DFT results

Within PW91, a 2D slab of GeP (biaxially strained in plane by -1.2%) is found to have a CBM effective mass of 0.28 m₀.
Within GGA-PBEsol, TiSiO4 in Cmmm is found to have a CBM effective mass of 0.82 m₀.